Calculated properties

[r²SCAN, from the elastic constants] LaSeS [P21/c]: longitudinal sound speed of a polycrystal = 4.70 km/s, shear sound speed of a polycrystal = 2.67 km/s, Debye temperature from the elastic constants = 303 K
[r²SCAN, from the elastic constants] V2ZrCrO6 [R3, rhombohedral]: longitudinal sound speed of a polycrystal = 7.81 km/s, shear sound speed of a polycrystal = 4.09 km/s, Debye temperature from the elastic constants = 616 K
[r²SCAN+U, from the elastic constants] NiMg4O5 [P63/mmc, hexagonal]: longitudinal sound speed of a polycrystal = 8.99 km/s, shear sound speed of a polycrystal = 5.45 km/s, Debye temperature from the elastic constants = 852 K
[r²SCAN, from the elastic constants] GaCuNi4Ti5Ge4 [R3m, rhombohedral]: longitudinal sound speed of a polycrystal = 6.38 km/s, shear sound speed of a polycrystal = 3.65 km/s, Debye temperature from the elastic constants = 490 K
[r²SCAN, from the elastic constants] Al3YO6 [C2/m, monoclinic]: longitudinal sound speed of a polycrystal = 8.62 km/s, shear sound speed of a polycrystal = 5.07 km/s, Debye temperature from the elastic constants = 746 K
[r²SCAN, from the elastic constants] KNaLiP7 [Pbca]: longitudinal sound speed of a polycrystal = 2.87 km/s, shear sound speed of a polycrystal = 1.58 km/s, Debye temperature from the elastic constants = 162 K
[r²SCAN, from the elastic constants] Al2ZnCuCa2Sb2O12 [P42/n, tetragonal]: longitudinal sound speed of a polycrystal = 7.88 km/s, shear sound speed of a polycrystal = 4.61 km/s, Debye temperature from the elastic constants = 697 K
[r²SCAN+rVV10, from the elastic constants] CsRbCdSnTe4 [Fdd2]: longitudinal sound speed of a polycrystal = 2.08 km/s, shear sound speed of a polycrystal = 1.06 km/s, Debye temperature from the elastic constants = 101 K
[r²SCAN, from the elastic constants] GaZnGeN3 [P21, monoclinic]: longitudinal sound speed of a polycrystal = 7.38 km/s, shear sound speed of a polycrystal = 4.17 km/s, Debye temperature from the elastic constants = 613 K
[r²SCAN, from the elastic constants] BiAgS2 [C2/c, monoclinic]: longitudinal sound speed of a polycrystal = 2.63 km/s, shear sound speed of a polycrystal = 1.40 km/s, Debye temperature from the elastic constants = 159 K [lab value: BiAgS2 (cation-disordered rock salt cubic, Fm-3m): longitudinal speed of sound = 3.047 km/s, transverse speed of sound = 1476 m/s]
[r²SCAN, from the elastic constants] Mg4P6N12Te [I-43m, cubic]: longitudinal sound speed of a polycrystal = 8.88 km/s, shear sound speed of a polycrystal = 4.82 km/s, Debye temperature from the elastic constants = 679 K
[r²SCAN+U, from the elastic constants] Ni17O24 [P2/m, monoclinic]: longitudinal sound speed of a polycrystal = 6.40 km/s, shear sound speed of a polycrystal = 3.72 km/s, Debye temperature from the elastic constants = 560 K
[r²SCAN, from the elastic constants] AlGa2N3 [P3m1, trigonal]: longitudinal sound speed of a polycrystal = 8.30 km/s, shear sound speed of a polycrystal = 4.76 km/s, Debye temperature from the elastic constants = 695 K
[r²SCAN, from the elastic constants] Mg2GeO4 [Fd-3m]: longitudinal sound speed of a polycrystal = 8.58 km/s, shear sound speed of a polycrystal = 4.99 km/s, Debye temperature from the elastic constants = 762 K [lab value: longitudinal speed of sound = 8.54 km/s (spinel, polycrystal), transverse speed of sound = 4.9 km/s (spinel, polycrystal)]
[r²SCAN+rVV10, from the elastic constants] GaIn3LiP3TeS [Imm2, orthorhombic]: longitudinal sound speed of a polycrystal = 4.39 km/s, shear sound speed of a polycrystal = 2.35 km/s, Debye temperature from the elastic constants = 265 K
[r²SCAN, from the elastic constants] Rh3LaO6 [C2/m, monoclinic]: longitudinal sound speed of a polycrystal = 5.74 km/s, shear sound speed of a polycrystal = 3.03 km/s, Debye temperature from the elastic constants = 415 K
[r²SCAN+rVV10, from the elastic constants] VTaCu2Ag2Cs2Te8 [P21, monoclinic]: longitudinal sound speed of a polycrystal = 2.33 km/s, shear sound speed of a polycrystal = 1.27 km/s, Debye temperature from the elastic constants = 130 K
[r²SCAN, from the elastic constants] BiNi2Zr2KSb2 [P3m1, trigonal]: longitudinal sound speed of a polycrystal = 3.88 km/s, shear sound speed of a polycrystal = 2.23 km/s, Debye temperature from the elastic constants = 250 K
[r²SCAN, from the elastic constants] Co4W2Ti2CaNaGeAs5 [Pm, monoclinic]: longitudinal sound speed of a polycrystal = 5.04 km/s, shear sound speed of a polycrystal = 2.83 km/s, Debye temperature from the elastic constants = 361 K
[r²SCAN, from the elastic constants] Pt2Pd3K4Cs6C10 [Cm, monoclinic]: longitudinal sound speed of a polycrystal = 3.49 km/s, shear sound speed of a polycrystal = 1.78 km/s, Debye temperature from the elastic constants = 150 K
[r²SCAN+U, from the elastic constants] HgCu2Rb4O4 [C2/m, monoclinic]: longitudinal sound speed of a polycrystal = 2.97 km/s, shear sound speed of a polycrystal = 1.51 km/s, Debye temperature from the elastic constants = 176 K
[r²SCAN, from the elastic constants] PtIrTaTiGe2 [Pmm2, orthorhombic]: longitudinal sound speed of a polycrystal = 4.93 km/s, shear sound speed of a polycrystal = 2.51 km/s, Debye temperature from the elastic constants = 320 K
[r²SCAN+U+rVV10, from the elastic constants] Ti2NaBrCl8 [P21/m, monoclinic]: longitudinal sound speed of a polycrystal = 3.28 km/s, shear sound speed of a polycrystal = 1.82 km/s, Debye temperature from the elastic constants = 205 K